DFT results

TiNb2Mo [Immm]; r2SCAN meta-GGA; average vacancy-set energy 2.81 eV
Sr2PbO4 [Pbam], face: (1 1 1), atoms: as cut; a search for surface states (r²SCAN); calculated portion of the bandgap spanned by surface states 0.96 eV; calculated energy by which filled surface states extend into the bandgap 0.91 eV; calculated extent of unoccupied surface states into the band gap 0.05 eV
Ta2Nb3O12 [Pbcn], neutral V_O; r2SCAN meta-GGA; total magnetic moment change ΔM upon vacancy formation 1.97 μB
beta-Ge3N4; the study of doping limits (r²SCAN, against HSE06's band edges); n-type doping limit below the CBM -0.46 eV; lowest Fermi level attainable by p-type doping, referenced to the VBM 0.34 eV; lower of the n-type and p-type doping limits -0.46 eV
Ni2Pt3 [Cmmm]; r2SCAN meta-GGA; ρ 17.11 g/cm^3; E_compound − E_competing phases 28 meV/atom; atomisation energy per atom 5.37 eV per atom; DOS at E_F 1.15 per eV per atom
Ca9Ge5 [P63/m]; r2SCAN meta-GGA; formation energy per atom -0.68 eV per atom
Fe9Co7 [Pm-3m], (110) surface; r2SCAN meta-GGA; E_surf 2.71 J m⁻²
fcc Mg, NSP calculation; r2SCAN meta-GGA; ρ 1.78 g/cm^3; atomisation energy per atom 1.69 eV per atom; DOS at E_F 0.431 per eV per atom [measured: Mg (HCP, P63/mmc): density 1.74 g/cm³ (298 K); Mg (P63/mmc): cohesive energy 146 kJ/mol (sublimation enthalpy)]